hydroxylated (0001) surface of α-Al2O3 with a bridging OH density of 15.3 nm⁻², C atom (in C3H7AlO; bonded to H, O and 2 C) of the adsorbed product of the step O-H* + O-AlMe(OiPr)* → (O)2Al(OiPr)* + CH4 (earlier: AlMe2(OiPr) monomer binds at O-H and loses Me as CH4), coverage 0.73 per nm²; r2SCAN ΔSCF on r2SCAN+rVV10 geometries (remark: not checked against measurements; the product may have lower forms); core-level C 1s binding-energy shift (relative to C bonded to H, O and 2 C in gaseous AlMe2(OiPr)): -1.67 eV; initial-state part of the C 1s shift (relative to C bonded to H, O and 2 C in gaseous AlMe2(OiPr)): -1.02 eV
α-cristobalite SiO2(101) with 4.9 Q³ silanols/nm², C atom (in C8H20HfN2; bonded to 3 H and C; one of 4 alike) of the adsorbed product of the step O-Hf(NEt2)3* + H → O-Hf(NEt2)2* + HNEt2 (earlier: Hf(NEt2)4 binds at O-H and loses NEt2 as HNEt2), coverage 0.61 per nm²; PBEsol ΔSCF on r2SCAN+rVV10 geometries (remark: not checked against measurements; the product may have lower forms); core-level C 1s binding-energy shift (relative to C bonded to 3 H and C in gaseous Hf(NEt2)4): -0.02 eV
hydroxylated (001) face of monoclinic-phase HfO2 bearing 7.6 bridging OH groups per square nanometer, C atom (in C6H17HfN2O; bonded to 3 H and N; one of 2 alike) of the adsorbed product of the step O-Hf(NEtMe)3* + H2O → O-Hf(NEtMe)2(OH)* + HNEtMe (earlier: Hf(NEtMe)4 binds at O-H and loses NEtMe as HNEtMe), coverage 0.95 per nm²; PBEsol ΔSCF on r2SCAN+rVV10 geometries (remark: not checked against measurements; the product may have lower forms); core-level C 1s binding-energy shift (relative to C bonded to 3 H and N in gaseous Hf(NEtMe)4, a mean over 4 such atoms): -0.53 eV
pristine p(2×2)-reconstructed Si(100) with buckled dimers, C atom (in C4H10N; bonded to 2 H, N and C; one of 2 alike) of reacted Ta(NtBu)(NEt2)3 (split into C12H29N3Ta (on Si) and C4H10N (on Si)), coverage 0.42 per nm²; HSE06 ΔSCF on r2SCAN+rVV10 geometries (remark: not checked against measurements; other products may be lower); core-level C 1s binding-energy shift (relative to C bonded to 2 H, N and C in gaseous Ta(NtBu)(NEt2)3, a mean over 6 such atoms): -0.43 eV
bare β-Si3N4(10-10), C atom (bonded to 3 H and N; one of 8 alike) of intact adsorbed Hf(NMe2)4, coverage 0.76 per nm²; PBEsol ΔSCF on r2SCAN+rVV10 geometries (remark: not checked against measurements; at best metastable, as a reacted form is lower; a bond of the surface opens); core-level C 1s binding-energy shift (relative to C bonded to 3 H and N in gaseous Hf(NMe2)4, a mean over 8 such atoms): 1.64 eV
4H-SiC, Si–O defect pair (Si(C)–O(C)), 4H polytype, charge +2, on the C site with 4 Si at 1.88 to 1.90 Å and the C site with 4 Si at 1.89 Å, atom: C with 4 Si at 1.83 to 1.94 Å, 3.2 Å from the defect; HSE06 ΔSCF on r2SCAN geometries (remark: such values missed their lab check); core-level C 1s binding-energy shift (relative to the same site in the perfect crystal): 1.11 eV; core-level C 1s binding-energy shift (relative to the mean over C's sites in the perfect crystal): 1.14 eV
bare monoclinic ZrO2(-111), C atom (bonded to O and Co) of intact adsorbed CoCp(CO)2, coverage 0.75 per nm²; HSE06 ΔSCF on r2SCAN+rVV10 geometries (remark: not checked against measurements; less sure, as electrons probably drifted into a level that the hole pulls down); core-level C 1s binding-energy shift (relative to C bonded to O and Co in gaseous CoCp(CO)2): -1.47 eV